DFT results

HSE06 predicts that TaPt in P4/nmm, #129 ((100)-plane biaxial strain: -1.5%) has a lowest zone-center optical phonon frequency (negative if imaginary) of 119.5 1/cm.
PBEsol predicts that Sr₂AuO₄ in I4/mmm, #139 (cell parameters taken from Sr₂CuO₄) has a lowest zone-center optical phonon frequency (negative if imaginary) of 87.81 1/cm.
HSE06 predicts that Ba₄PtP in P2/m, #10 ((010)-plane biaxial strain: +0.5%) has a lowest zone-center optical phonon frequency (negative if imaginary) of 46.41 1/cm.
MACE-MPA-0 (machine-learned potential) predicts that Sr₂ZnIn₃ in Cm, #8 has a lowest zone-center optical phonon frequency (negative if imaginary) of 53.99 1/cm.
PBEsol gives ordered Mg₀.₂₅Cd₀.₇₅S in R3m, #160 a lowest zone-center optical phonon frequency (negative if imaginary) of 33.84 1/cm, a mean electronic dielectric constant ε_∞ of 5.699 and a zero-frequency electronic refractive index (directional average) of 2.387.
PET-OMAD-S (machine-learned potential) gives SrBiAsO₆ in P312, #149 ((0001)-plane biaxial strain: +1.2%) a lowest zone-center optical phonon frequency (negative if imaginary) of 112.0 1/cm.
r2SCAN predicts that Cr₄Pd in Fmmm, #69 (cell parameters taken from V₄Pd) has a lowest zone-center optical phonon frequency (negative if imaginary) of -66.83 1/cm.
HSE06 gives V₂Co in I4/mcm, #140 a lowest zone-center optical phonon frequency (negative if imaginary) of 145.5 1/cm.
PET-OMat-S (machine-learned potential) predicts that CsGaNH in P3m1, #156 has a lowest zone-center optical phonon frequency (negative if imaginary) of 68.73 1/cm.
r2SCAN+rVV10 predicts that SnHfS₂Se₂ in P3m1, #156 has a lowest zone-center optical phonon frequency (negative if imaginary) of 13.96 1/cm.
PBEsol predicts that Ba₄RhAsBrCl in P2/m, #10 (-1% [010] uniaxial strain) has a lowest zone-center optical phonon frequency (negative if imaginary) of 35.50 1/cm.
r2SCAN predicts that K2NaBi in P63/mmc has a lowest zone-center optical phonon frequency (negative if imaginary) of 32.38 1/cm.
r2SCAN gives InAu₂AsTe₄ in P1, #1 a lowest zone-center optical phonon frequency (negative if imaginary) of 18.51 1/cm.
PBEsol predicts that CuAu-ordered Ga₀.₅Al₀.₅As in P4̄m2, #115 ((100)-plane biaxial strain: -0.75%) has a lowest zone-center optical phonon frequency (negative if imaginary) of 79.21 1/cm, a κ_l,avg (300 K) of 36.05 W m-1 K-1, a κ_lat ⊥ c at 300 K of 37.98 W m-1 K-1, a lattice thermal conductivity κ_L along c at 300 K of 32.17 W m-1 K-1 and a directionally averaged lattice thermal conductivity at 300 K without isotope scattering of 36.50 W m-1 K-1. Measurements on unstrained Ga0.5Al0.5As (alloy, F-43m) find a thermal conductivity of 11 W/(m K) (alloy).
PBEsol predicts that ZrPd₂Au in I4/mmm, #139 (under 5 GPa) has a lowest zone-center optical phonon frequency (negative if imaginary) of 131.8 1/cm.
r2SCAN gives GaPS2TeSe in P1 (on the lattice of AlPS2TeSe) a lowest zone-center optical phonon frequency (negative if imaginary) of 59.89 1/cm, a mean electronic dielectric constant ε_∞ of 6.406 and a zero-frequency electronic refractive index (directional average) of 2.531.